Simulation summary

Within HSE06 hybrid DFT, Mn on the Si site in 3C-SiC (space group F-43m, No. 216) (3C polytype, charge -1, spin 2, about Cs symmetry, nucleus: Si with 4 C at 1.83 to 1.89 Å, 3.11 Å from the atom with the most spin) (remark: the isotropic part lacks core polarization) is found to have a smallest-magnitude principal value of the ²⁹Si hyperfine tensor of -6.37 MHz, a middle principal silicon-29 HFC value by magnitude of -6.72 MHz and a largest-magnitude principal value of the ²⁹Si hyperfine tensor of -8.05 MHz.